Calculated properties

Formula  Space group  System  Method  Remark  Result
γ-LiAlO₂(001) surface  -  11.0 Å thin film  PBEsol+D3  -  ionisation energy 6.39 eV
titanium molybdenum sulfide TiMo₃S₈  P6̄m2, No. 187  Mo_{S}⁰ (site 2 of 4), 36-site supercell, all Δμ = 0 relative to the elemental phases  PET-MAD-S 1.6 (machine-learned potential)  doubtful: it includes the strain energy of another functional's geometry  energy of formation 3.83 eV
MgSnO₂I₂  Pmm2, No. 25  -  PBE+D3(BJ)  -  unit-cell edge length a 3.708 angstrom; unit-cell parameter b 3.982 angstrom; unit cell dimension c 9.012 angstrom; mass density 5.350 g cm⁻³; mean nearest-neighbour distance 2.348 angstrom; average spacing between adjacent layers 9.012 angstrom
rock-salt HfN(001) surface  -  4.5 Å thin film  PBEsol  -  γ_surf 1.76 J/m2